Calculations on zinc substituting for indium in ordered In₀.₂₅Ga₀.₇₅Se (space group P3m1, no. 156) (1 out of 4) with PBE+D3 (remark: doubtful) yield a net spin moment of the cell of 0.150 μB and a largest spin moment on one atom of 0.007 μB.